Calculated properties

Compound  Symmetry  System  Functional  Remark  Result
one Ir atom dissolved in the fluorosilicate dielectric (SiOF) with 7% F  -  -1 charge state, Fermi level at the middle of the gap, averaged over supercells using the most stable site in each  DD-PBE0 on r2SCAN geometries  not checked against measurements; the glass is a bond-switching model  solution energy (against a free Ir atom) 1.13 eV
gaseous RuMe⁺  -  quintet, cation of: methylruthenium  r2SCAN-D4//ωB97X-D3(BJ)  the singlet is spin-contaminated, so the true gap may differ much; a ground state's spin is unsure  electronic energy of the singlet relative to the quintet 0.79 eV
the gas-phase protolysis SiH2Cl2 + HI → SiHCl2I + H2  -  -  ωB97X-D3(BJ)  -  activation entropy at 298 K and 1 bar (from separated reactants, singlet path) -132.8 J/(mol K); zero-point contribution to the activation enthalpy (from separated reactants, singlet path) 2.9 kJ/mol
gaseous GaMe3(OH2)⁺  -  doublet, cation of: aquatrimethylgallium  ωB97X-D3(BJ)  -  Hirshfeld charge on the Ga atom 0.56 e; least positive Hirshfeld charge on one methyl ligand -0.04 e; most positive Hirshfeld charge on one methyl ligand 0.23 e; Hirshfeld charge on the aqua ligand 0.30 e; Hirshfeld spin population on the Ga atom 0.13; lowest Hirshfeld spin population on one methyl ligand 0.05
complexation reaction [Ga(H2O)6]³⁺ + C3H5NO2S²⁻ = [Ga(C3H5NO2S)(H2O)3]⁺ + 3 H2O in water  -  ligand, in any protonation state: L-cysteinate  ωB97M-V/SMD//B3LYP-D4 with 12 explicit outer waters plus a DLPNO-CCSD(T) correction found without them  the same calculation in ωB97M-V/SMD missed its lab check; the method's mean absolute error on like measurements is 2.3 log units  log10 of the binding constant at 25 °C 19.4
gas-phase EI fragmentation RhO(OH)2 + e⁻ → [Rh(OH)2]⁺ + O + 2e⁻  -  -  r2SCAN-D4//ωB97X-D3(BJ)  not checked against measurements; a ground state's spin is unsure  thermochemical threshold energy at 0 K 13.47 eV
a-Al2O3 slab with 7.2 surface OH per nm²  -  reaction O-H* + Ru(tmm)(CO)3 → O-Ru(CO)3(tmm·H)* (Ru(tmm)(CO)3 = tricarbonyl(trimethylenemethane)ruthenium) at a full inhibitor layer of aniline (bound by aniline + OH* → C6H6N* + H2O; 4.5 per nm²), less one molecule per cell,, 1.11 nm² supercell  HSE06-D3(BJ)//r2SCAN+rVV10  not checked against measurements; a surface atom is drawn up, over an unknown barrier; from a constrained structure, not a true saddle; one patch of a glass that a learned potential made; the slab has a lower form  transition-state energy (relative to the separated reactants) 3.46 eV; activation barrier (from the adsorbed state) 4.00 eV; shift of the transition-state energy by the inhibitor (inhibited less uninhibited surface, each at its best site) 2.80 eV
amorphous In-Ga-Zn-O (In:Ga:Zn = 3:1:1)  -  O atom (bonded to 3 In and 1 Ga; 2.49 Å from the defect) at an O vacancy (charge +2; the missing O was bonded to 3 In; nearest metals In at 2.2 Å, In at 2.2 Å, In at 2.7 Å, In at 3.4 Å and In at 3.6 Å)  LAK on r2SCAN geometries  such values missed their lab check; a learned potential made the glass; includes a lasting rearrangement of the glass  quadrupole coupling C_Q of ¹⁷O -1.50 MHz
amorphous In-Ga-Zn oxide (In:Ga:Zn = 2:3:1)  -  O atom (bonded to 1 In and 2 Ga; 3.71 Å from the defect) at interstitial H (charge +1; as a hydroxyl; nearest metals Ga at 2.4 Å, Ga at 2.5 Å, Ga at 2.8 Å, Ga at 2.8 Å and In at 3.2 Å)  DFT-r2SCAN  not checked against measurements; a learned potential made the glass; without the cell's charged background, about 0.2 eV higher per unit of positive charge; with the core hole its sign may differ  initial-state O 1s binding-energy shift (relative to its element's mean in the defect-free film) -0.32 eV; initial-state O 1s binding-energy shift (relative to the same atom without the defect) 0.09 eV
gas-phase dissociative electron attachment e⁻ + SnH3(iPr) → SnH3⁻ + iPr  -  -  B2GP-PLYP-D3(BJ)//ωB97X-D3(BJ)  not checked against measurements  thermochemical threshold energy at 0 K 0.76 eV
Ta2C  P-3m1  H trapped at a vacancy of Ta  PBEsol on rescaled r2SCAN geometries  not checked against measurements  log10 of the vacancies per host atom needed to trap half of the H (100 °C) -9.6; log10 of the vacancies per host atom needed to trap half of the H (400 °C) -5.3; log10 of the vacancies per host atom needed to trap half of the H (800 °C) -3.3
the aqueous cleavage of the Ge-H bond of GeH(GeH3)F-H (a cluster model of germanium) by water  -  3 further explicit waters, in pure water, associative path  r2SCAN-D4/SMD//B3LYP-D4  this method missed its lab check; ωB97M-V's barriers for Ge and SiGe are far above those from measured etch rates  Gibbs energy barrier at 25 °C (largest rise from the reactants or any minimum reached first) 114.7 kJ/mol; log10 of the Eyring rate per bond in s⁻¹ (25 °C, in pure water) -7.3
clean monoclinic HfO2(-111)  -  ordered monolayer of the phosphonic acid C18H39O3P (R-PO(OH)2 → RPO3H* + H*, R = octadecyl, H* on a surface anion)  optB88-vdW on rev-vdW-DF2 geometries  not checked against measurements; a small difference, which magnifies errors; at one density or more, a proton has passed between the heads, so the equation gives their average form; at one density or more, protons moved, so the layer isn't quite the equation's product  reaction energy per added molecule (on going from 2.29 to 4.58 per nm², negative if favourable) -3.9 eV
clean anatase TiO2(101) surface  -  O atom (in ClMoO2; bonded to Mo, and to Ti of the surface) of the adsorbed product of the step MoO2Cl2 → MoO2Cl* + Cl*, at a coverage of 0.86/nm²  r2SCAN on r2SCAN+rVV10 geometries  the product may have lower forms  Bader charge of O (ground state) -0.94 e; Bader charge of O (with the core hole, counting its charge) -0.62 e; adsorbate's gain of Bader electrons with the core hole (which overstates the charge transfer) 0.34
α-quartz SiO2  P3221  hydrogen–oxygen complex (H_i–O_i), energetically preferred configuration in each charge state  DFT-HSE06  not checked against measurements  change in formation energy at a hydrostatic volume change of -1.5% (charge +1, Fermi level at the valence band top) 32 meV; change in formation energy at a hydrostatic volume change of +1.5% (charge +1, Fermi level at the valence band top) -24 meV; change in formation energy at -2% biaxial strain in the (001) plane (charge +1, Fermi level at the valence band top) 85 meV; change in formation energy at +2% biaxial strain in the (001) plane (charge +1, Fermi level at the valence band top) -37 meV; change in formation energy at -1% strain under uniaxial stress along [100] in the most favourable orientation (charge +1, Fermi level at the valence band top) 6 meV; change in formation energy at +1% strain under uniaxial stress along [100] in the most favourable orientation (charge +1, Fermi level at the valence band top) -11 meV
gas-phase reaction GeH3(NMe2) → GeH4 + MeN=CH2  -  -  ωB97M(2)//PBE0-D3(BJ)  not checked against measurements  activation enthalpy at 298 K (one step) 329.9 kJ/mol
a free-standing (010) film of 6 cation layers cut from monoclinic (P21/c) ZrO2  -  with 2 H2O taken up on each face per 27 Å² cell  LDA on r2SCAN+rVV10 geometries  not checked against measurements; sensitive to the arrangement of H  magnitude of the difference between its faces' vacuum levels 0.55 eV
4H-SiC  -  rhodium dopant on a silicon site, h configuration on the Si sublattice, M(q = +1) = 0 μ_B, M(q = 0) = 1 μ_B  DFT-r2SCAN  such values missed their lab check  relaxation energy (charge +1, from the geometry of charge 0) 0.28 eV; Huang Rhys factor (charge +1, from the geometry of charge 0) 4.0; effective phonon energy (charge +1, along the +1/0 configuration coordinate) 60 meV; relaxation energy (charge 0, from the geometry of charge +1) 0.29 eV; Huang Rhys factor (charge 0, from the geometry of charge +1) 4.1; effective phonon energy (charge 0, along the +1/0 configuration coordinate) 62 meV
Al3Zr  I4/mmm  randomly placed Al atoms on Zr sites, D0₂₃-type, 12.0 in every 100 lattice sites, corresponding to 48% of the zirconium sites, no phonons, directionally averaged  LDA + Kubo-Greenwood on PBEsol geometries  not checked against measurements  residual resistivity 76.4 μΩ cm; residual resistivity per defect concentration 6.4 μΩ cm per % of sites
dissociative (e,2e) reaction of gas-phase ClF4 leading to neutral ClF3 and the F⁺ ion  -  -  ωB97M-V//ωB97X-D3(BJ)  not checked against measurements  thermochemical threshold energy at 0 K 17.95 eV
the gas-phase dissociation IrClBr3⁺ → IrBr3⁺ + Cl  -  -  ωB97M-V//ωB97X-D3(BJ)  not checked against measurements; a ground state's spin is unsure  dissociation energy at 0 K 2.47 eV
dissociation of adsorbed MoO2(NH2)Br into adsorbed MoO2(NH2) and Br on Mo/N-terminated β-Mo2N(001)  -  -  optB88-vdW//rev-vdW-DF2  this method puts whole depositions too far uphill  reaction energy (each species adsorbed separately) 0.22 eV
Ge-substituted Hf0.5Zr0.5O2 with the tetragonal P42/nmc structure and an Ge cation fraction of 6.25%  -  εxx = εyy = -2% referred to the polar phase's (111) plane, this phase's own lowest-energy orientation, one SQS realization, Hf15Zr15Ge2O64  DFT (LDA)  not checked against measurements; the tetragonal cell is distorted, and is tetragonal only on average  theoretical band gap (counting any defect levels) 4.04 eV
aqueous Si(SiH3)2(OH)-H + HF2⁻ reaction (Si-H cleavage, Si cluster model)  -  microsolvated by 3 extra waters, 1 mol/L etchant, associative route  r2SCAN-D4/SMD//B3LYP-D4  this method missed its lab check  Gibbs energy barrier at 25 °C (largest rise from the reactants or any minimum reached first) 47.4 kJ/mol; log10 of the Eyring rate per bond in s⁻¹ (25 °C, 1 mol/L of etchant) 4.5
gaseous CuCp(SMe2)  -  name: (cyclopentadienyl)(dimethyl sulfide)copper  ωB97M-V//ωB97X-D3(BJ)  not checked against measurements; the double hybrid and the other functionals disagree  vertical ionization energy 6.99 eV
gaseous GaCl(OiPr)⁻  -  singlet, anion of: chloro(isopropoxo)gallium  ωB97X-D3(BJ)  -  Ga-Cl distance 2.431 Å; Ga-O distance 1.886 Å; Cl-Ga-O angle 98 degrees
cation-deficient wurtzite GaN with 6.25% of cation sites vacant to compensate Si on 18.8% of cation sites  -  stress-free, single Ga36Si9N48 special quasirandom structure, collective polarization reversal through the hexagonal-BN-like intermediate  r2SCAN+rVV10  this method missed its lab check; real films switch at far lower fields  intrinsic coercive field from the path's steepest slope (forward) 41.5 MV/cm; intrinsic coercive field from the path's steepest slope (backward) 44.4 MV/cm
non-crystalline Si3N4 with areal densities of 4.3 fluorine atoms/nm² and 4.3 NH groups/nm²  -  etch step (*N)SiF3 + H(g) → *N• + SiHF3(g) (H• breaking the last Si-N back bond, from the Si side; once the site has reacted with 2 HF), at a site with one Si that starts bonded to F at 1.57, F at 1.58, F at 1.58 and N at 1.67 Å, whose 1.67 Å bond breaks, 1.16 nm² cell  r2SCAN+rVV10  one patch of a glass that a learned potential made; one site of one small amorphous model; the surface is metastable, as it has a lower form  highest occupied level of the slab (before the step, relative to vacuum) -6.19 eV; lowest unoccupied level of the slab (before the step, relative to vacuum) -1.97 eV
Ru  P63/mmc  randomly placed interstitial O atoms, 3.1 per 100 lattice sites  DFT-PBEsol  -  shortest distance from O to the nearest O 3.69 Å; shortest distance from O to the nearest Ru 1.87 Å; shortest distance from Ru to the nearest Ru 2.35 Å
gaseous NiI2  -  name: nickel diiodide  binary-encounter-Bethe (BEB) theory on Hartree-Fock orbitals with an ωB97M-V threshold  not checked against measurements; Hartree-Fock's electronic state may differ from DFT's  total electron-impact ionization cross section at 70 eV 12.9 Å²; total electron-impact ionization cross section at 100 eV 11.9 Å²; total electron-impact ionization cross section at 200 eV 8.97 Å²; total electron-impact ionization cross section at 500 eV 5.21 Å²; total electron-impact ionization cross section at 1000 eV 3.18 Å²
cubic Y2O3  -  hydrogen at an interstitial site, in the lowest-energy configuration along its migration path  DFT-r2SCAN  not checked against measurements  lowest principal value of the elastic dipole (positive if it expands the crystal) (charge +1, Fermi level at the valence band top) 0.2 eV; middle principal value of the elastic dipole (positive if it expands the crystal) (charge +1, Fermi level at the valence band top) 2.3 eV; highest principal value of the elastic dipole (positive if it expands the crystal) (charge +1, Fermi level at the valence band top) 4.7 eV
conversion of surface-bound cyclo[CH(O)CHCH2CH2CHCH] to cyclo[CH(O)CHCH2CHCHCH] by O adatoms, with OH* as co-product, on Ir(111)  -  -  rev-vdW-DF2  this method missed its lab check; a lower path, on which other bonds change too, may exist  activation barrier from the separately adsorbed reactants 1.22 eV